optB86b-vdW on r2SCAN geometries predicts that vacancy-assisted potassium migration in RuAl (#221) (Al-site species + V_Al pair, chemical-potential range cut off by elemental precipitation or spontaneous vacancies, stability against other compounds not imposed) (remark: the same calculation in r2SCAN missed its lab check; a structure wasn't relaxed in its final electronic state; a lower path may be missing; the vacancy wasn't relaxed in its final electronic state; diffusion in real samples may be far faster) has an activation energy of diffusion with equilibrium vacancies (Ru-rich) of 4.24 eV and an activation energy of diffusion with equilibrium vacancies (Al-rich) of 5.50 eV. HSE06 on r2SCAN geometries predicts that an O atom (bonded to 3 In and 1 Zn; 3.84 Å from the defect) at interstitial H (charge +1; as a hydroxyl; nearest metals Ga at 2.4 Å, In at 2.6 Å, Zn at 2.9 Å, In at 3.1 Å and In at 3.2 Å) in amorphous In-Ga-Zn oxide (In:Ga:Zn = 5:1:6) (remark: such values missed their lab check; a learned potential made the glass) has a quadrupole coupling C_Q of ¹⁷O of -3.44 MHz. r2SCAN+rVV10 gives planar-constrained hexagonal h-AlN with 16.7% of the cations replaced by Ca and 16.7% by Hf (on a wurtzite-phase (0001) template at +2% epitaxial strain, single quasirandom Al₃₂Ca₈Hf₈N₄₈ supercell) a volume per cation site of 22.24 Å³, a c/a ratio of 1.349 and a mean in-plane stress (positive if tensile) of -13.1 GPa. RPBE//r2SCAN+rVV10 predicts that the reaction GaMe3 → GaMe2* + Me* (dissociative adsorption) on bare ZrO₂(1̄11) in the monoclinic phase (1.33 nm² surface cell) (remark: r2SCAN+rVV10 missed its lab check on barriers; the saddle may be that of another motion) has an activation barrier (from the adsorbed state) of 0.09 eV, a transition-state energy (relative to the separated reactants) of 0.28 eV, a reverse barrier of 0.00 eV and an overall barrier (largest rise from any state to a later one) of 0.29 eV. rev-vdW-DF2 gives the surface reaction HCOOH* → HCOO* + H* over Rh(211) in the presence of 1.7 adsorbed acac groups per nm² (1.78 nm² cell, acac: acetylacetonate) (remark: not checked against measurements) a reaction energy (each species adsorbed separately) of -0.89 eV. rev-vdW-DF2 predicts that the saddle point for H migration into the Ru(101̄0) surface (10.1 H nm⁻² adsorbed layer with 7 atoms per cell, most weakly bound atom, between its lowest-energy site at depth 0 to 2.15 Å and that at depth 2.15 to 4.3 Å, other atoms of the layer left on the surface) (remark: the saddle leads to a state with another adatom moved) has a largest displacement of a host atom (in the cell, from all its H atoms together) of 0.14 Å and a strain energy of the host lattice (in the cell, from all its H atoms together) of 0.49 eV. PBEsol gives the band of the Si-O stretch of O bonded to Hf and Si (one mode per cell) at the reacting site after the step O-H* + SiH3(NSi2H6) → O-SiH3* + disilazane on hydroxylated m-HfO₂(1̄11) surface (OH coverage: 2.3 nm⁻² terminal, 2.3 nm⁻² bridging) (1.3 nm² supercell) (remark: the product may have lower forms) a mean length of the stretching bonds of 1.652 Å. r2SCAN-D4//ωB97X-D3(BJ) gives the gas-phase ion-pair formation e⁻ + Zr(NMe2)(OH)3 → Zr(OH)3⁻ + NMe2⁺ (rearranged) + e⁻ (remark: not checked against measurements) a thermochemical threshold energy at 0 K of 9.27 eV. HSE06 gives an interstitial B atom close to the interface between SiO₂ and Si(001) (model no. 2) (0.6 Å into the Si from interface 1, bonded to 2 O + 1 Si at charge +1, bonded to 2 O + 1 Si at charge -1, Fermi level at the VBM of Si, against α-rhombohedral B) (remark: one site in one model; includes a wider rearrangement of the stack; not converged with the cell's size; not checked against measurements) a formation energy (charge +1) of 0.93 eV, a formation energy (charge 0) of 1.28 eV and a formation energy (charge -1) of 2.43 eV. ωB97M-V//r2SCAN+rVV10 predicts that the reaction ZrH* + F* + SiH4(g) → ZrH2* + SiH3F(g) at a top Zr atom (originally bonded to 6 F) on amorphous-state ZrF₄ (surface unit cell of 1.39 nm²) (remark: not checked against measurements; one site of one small amorphous model) has a reaction energy of the ligand's uptake of 0.94 eV. HSE06 on r2SCAN+rVV10 geometries gives rock salt-type GaN:Zn,Ge (25% Zn, 25% Ge, relative to all cations) (zero stress, one Ga₂₄Zn₁₂Ge₁₂N₄₈ special quasirandom structure (SQS)) (remark: the same calculation in r2SCAN+rVV10 missed its lab check) an energy relative to the wurtzite phase of 825.6 meV per formula unit. rev-vdW-DF2 predicts that the reaction CHCCHCC* → CCCHCC* + H* on Al/Co-terminated CoAl(110) precovered with 4.4 O per nm² (0.91 nm² cell) (remark: counts from the reactant's rearranged layer) has a C-H distance in the transition state (breaking bond) of 1.61 Å, a magnitude of the transition state's imaginary frequency (rigid slab) of 809 cm-1, a net Bader charge on the adsorbate in the transition state of -1.86 e and a zero-point correction to the forward barrier of -0.13 eV. DD-PBE0 predicts that V_O defect in amorphous In-W oxide, In/W = 5/1 (EF = EC, 23 sampled sites capable of trapping electrons) (remark: a learned potential made the glass; not checked against measurements; single trapped electrons weren't searched, and may be lower in hybrids) has a share of sites whose stable charge is 0 of 65 % and a share of sites whose stable charge is +2 of 35 %. HSE06 predicts that Mg on Al's site next to Si on Al's site in alpha-Al2O3 (R-3c) (charge +1, spin 1/2, about C1 symmetry, nucleus: Al with 6 O at 1.83 to 1.98 Å, 1.87 Å from the atom with the most spin) (remark: the isotropic part lacks core polarization) has a principal ²⁷Al hyperfine value (smallest in size) of -22.0 MHz, a principal ²⁷Al hyperfine value (middle in size) of -24.6 MHz and a principal ²⁷Al hyperfine value (largest in size) of -25.1 MHz. r2SCAN+rVV10 predicts that the band of the bend of OH bonded to Mg and Si (mixed with the Si-O stretch of OH bonded to Mg and Si; the lower in wavenumber of 2 such; one mode per cell) at the reacting site after the step Mg-O-H* + HfCl4 → Mg-O-HfCl3* + HCl (earlier: MgCp2 binds at O-H and loses Cp as CpH, then H2O replaces the grafted group's Cp with OH, releasing CpH) on α-cristobalite SiO₂(101) slab bearing 4.9 single silanols (≡Si-OH) per square nanometer of surface (1.6 nm² supercell) (remark: such values missed their lab check in r2SCAN+rVV10; the product may have lower forms) has a harmonic wavenumber of 952 cm-1. PBEsol predicts that P diffusion along the Σ5(310)[001] symmetric tilt GB in bcc Mo (remark: the same calculation in r2SCAN missed its lab check) has an energy of the substitutional P above the most stable state of P there of 0.37 eV and an energy of the P interstitial or interstitialcy above the most stable state of P there of 0.00 eV.